Compound	System	Functional	Remark	¹⁷O C_Q [MHz]
reduced-density amorphous InGaZnO$_{4}$ (ρ = 5.53 g cm⁻³)	O atom (bonded to 3 In; 3.23 Å from the defect) at an O vacancy holding one H (charge +1; as H on metal; the missing O was bonded to 2 In and 1 Ga; nearest metals Ga at 2.0 Å, In at 2.1 Å, In at 2.7 Å, Ga at 3.0 Å and Zn at 3.3 Å)	HSE06 on r2SCAN geometries	such values missed their lab check; a learned potential made the glass	3.17